[PBEsol] Ga2Al3N5 (space group R3m): transverse speed of sound in a polycrystal = 5.047 km/s, elastic Debye temperature = 754.6 K
[HSE06] orthorhombic Li₃H₂F (space group Immm): transverse speed of sound in a polycrystal = 5.591 km/s, elastic Debye temperature = 910.6 K
[r²SCAN] MnCdCl2 (space group C2/m): transverse speed of sound in a polycrystal = 1.252 km/s, elastic Debye temperature = 138.0 K
[PBEsol] monoclinic Cs₂CaCd₂S₄ (space group C2/m): transverse speed of sound in a polycrystal = 1.948 km/s, elastic Debye temperature = 212.4 K